Cs2AuVS4 (Fddd) was studied in r2SCAN+rVV10, where its electron mass (along c) equals 3.2 m_e, its electron mass (along a) equals 4.2 m_e and its electron mass (along b) equals 4.6 m_e.
BPBr6 (Pnma) was studied in r2SCAN+rVV10, where its nearest neighbours (B–Br) equals 1.99 Å, its nearest neighbours (B–P) equals 1.99 Å and its nearest neighbours (P–Br) equals 2.17 Å.
PtZn₂ (Immm) was studied in r²SCAN, where its mean Bader basin volume (Pt) equals 19.4 Å³ and its mean Bader basin volume (Zn) equals 11.4 Å³.
Ti3Ta2Nb7 (Immm) was studied in r²SCAN, where its states at the Fermi level equals 1.47 per eV per atom.
AsCl₃Sr₃ (Pm-3m) was studied in r2SCAN + spin-orbit coupling, where its r2SCAN gap with the coupling equals 1.90 eV.
Within r2SCAN+rVV10, Ba₂MnTe₃ (Pnma) is found to have a largest spin moment within a sphere of 4.30 μB and a best other order less best altermagnet of -29 meV per magnetic atom.
Pd6ZnSb2 (P-62m) was studied in r²SCAN, where its plasma frequency equals 4.29 eV, its rms Fermi velocity equals 6.24 ×10⁵ m/s, its resistivity times mean free path equals 17.5 ×10⁻¹⁶ Ω m², its lowest plasma frequency equals 4.18 eV, its highest plasma frequency equals 4.51 eV and its resistivity times mean free path along best axis equals 14.8 ×10⁻¹⁶ Ω m².
C₂₂H₂₂N₄ (P-1) was studied in r2SCAN+rVV10 shifted to the HSE06 gap, where its onset of direct absorption at 1 per μm equals 4.35 eV, its calculated onset above band gap equals 0.09 eV, its onset of direct absorption at 10 per μm equals 4.58 eV, its direct absorption at 589 nm equals 0.00 per μm and its efficiency of an ideal solar cell 0.5 μm thick by direct absorption equals 0.0 %.
Within r²SCAN, CuLa₂O₆Pd (P2₁/c) is found to have a volume of 12.3 Å³ per atom.
C₁₀H₁₀O₂S₂ (C2/c) was studied in r2SCAN+rVV10, where its elastic constant (C11) equals 54.0 GPa, its elastic constant (C12) equals 4.8 GPa, its elastic constant (C13) equals 7.5 GPa, its elastic constant (C22) equals 14.1 GPa, its elastic constant (C23) equals 9.8 GPa and its elastic constant (C33) equals 17.7 GPa.
Within r²SCAN, Ga₃La₃Pt₂ (P-62m) (remark: elastically unstable) is found to have a density of 8.76 g/cm³.
Hf2CuZn6 (P-3m1) was studied in r²SCAN, where its nearest neighbours (Cu–Zn) equals 2.44 Å and its nearest neighbours (Hf–Zn) equals 2.90 Å.